[PET-OMat-S (machine-learned potential)] Fe3NiO4 (Pm-3m): shear modulus (VRH average) = 39.58 GPa, E_Hill = 109.0 GPa, Γ-point frequency of the computational cell's topmost phonon branch = 430.5 cm⁻¹, E_mix (ref. FeO and NiO, both Fm-3m) = 19.30 meV/atom, Poisson's ratio (Hill) = 0.377, longitudinal wave velocity of the polycrystalline aggregate = 5.869 km s⁻¹
[PET-OMat-S (machine-learned potential)] orthorhombic Sn4Cu (Ccce): shear modulus (VRH average) = 15.05 GPa, E_Hill = 40.60 GPa, Poisson's ratio (Hill) = 0.349, longitudinal wave velocity of the polycrystalline aggregate = 3.014 km s⁻¹, v_t (polycrystal) = 1.451 km s⁻¹, Debye temperature Θ_D from the average sound velocity = 166.1 K
[SevenNet-0 (machine-learned potential)] YScTaNbO8 (P2): shear modulus (VRH average) = 48.33 GPa, E_Hill = 129.8 GPa, Γ-point frequency of the computational cell's topmost phonon branch = 779.3 cm⁻¹, Poisson's ratio (Hill) = 0.343, longitudinal wave velocity of the polycrystalline aggregate = 5.870 km s⁻¹, v_t (polycrystal) = 2.872 km s⁻¹
[PET-OMat-S (machine-learned potential)] trigonal AlGa2P2Sb (P3m1): shear modulus (VRH average) = 35.96 GPa, E_Hill = 90.44 GPa, elastic stiffness c11 = 113.6 GPa, elastic stiffness c12 = 36.60 GPa, elastic stiffness c13 = 32.53 GPa, elastic stiffness c33 = 129.6 GPa
[r²SCAN+rVV10] rhombohedral AlSc2YO6 (R3): shear modulus (VRH average) = 84.30 GPa, E_Hill = 220.4 GPa, elastic stiffness c11 = 334.2 GPa, elastic stiffness c12 = 162.7 GPa, elastic stiffness c13 = 119.9 GPa, elastic stiffness c33 = 266.8 GPa
[PET-OMAD-S (machine-learned potential)] monoclinic Ga3InP2As2 (Pm): shear modulus (VRH average) = 36.18 GPa, E_Hill = 92.23 GPa, E_mix (ref. In2PAs and Ga2PAs, both Pmn21) = 11.16 meV/atom, Poisson's ratio (Hill) = 0.274, estimated Vickers hardness (empirical correlation) = 5.464 GPa, longitudinal wave velocity of the polycrystalline aggregate = 4.872 km s⁻¹
[PET-OMat-S (machine-learned potential)] cubic PbSnTa6 (Pm-3) (remark: doubtful: the cell is unstable against strain in DFT): shear modulus (VRH average) = 38.80 GPa, E_Hill = 108.1 GPa
[PBEsol] rhombohedral SnZn3MgSiO8 (R3m): shear modulus (VRH average) = 54.18 GPa, E_Hill = 147.0 GPa, Γ-point frequency of the computational cell's topmost phonon branch = 755.9 cm⁻¹, E_mix (ref. Mg4SnSiO8 and Zn4SnSiO8, both F-43m) = -3.469 meV/atom, Poisson's ratio (Hill) = 0.356, longitudinal wave velocity of the polycrystalline aggregate = 6.612 km s⁻¹